Calculated properties

## ordered Hf₀.₅Zr₀.₅Ni₃ (space group P6̄m2), uniaxial strain ε = +1% along [112̄0]
revPBE results
density of states within about 0.2 eV of the Fermi energy: 0.261 states/eV per atom